formula & system & method & result \\
\hline
Ce-alloyed polar Pca2₁ ZrO$_2$ with Ce on 6.25% of cation sites & (111) film at +2% biaxial strain, one quasi-random Zr30Ce2O64 cell, uniform polarization reversal with the polar and spacer layers swapping roles & r2SCAN+rVV10 & cell volume per cation at the saddle point 34.98 Å³; calculated band gap (at the transition state) 2.53 eV \\
Pca2₁ ZrO$_2$ with 6.25% Sc on cation sites, compensated by vacancies on 1.56% of O sites & clamped to the polar phase's (001) plane at -1% biaxial strain, in its own lowest orientation, one quasi-random Zr30Sc2O63 cell & r2SCAN+rVV10 & cell volume normalized per cation site 33.44 Å³; average in-plane normal stress, (σ$_1$ + σ$_2$)/2, tension positive -4.6 GPa \\
tetragonal (P42/nmc) ZrO2 with Si on 6.25% of the cation sites and uncompensated vacancies on 1.56% of the O sites & stress-free, one quasi-random Zr30Si2O63 cell & r2SCAN+rVV10 & cell volume normalized per cation site 33.21 Å³ \\
Ce-alloyed polar Pca2₁ HfO$_2$ with Ce on 6.25% of cation sites & (001) film at -3% biaxial strain, one quasi-random Hf30Ce2O64 cell, uniform polarization reversal through the tetragonal structure & r2SCAN+rVV10 & cell volume per cation at the saddle point 32.23 Å³; calculated band gap (at the transition state) 2.70 eV \\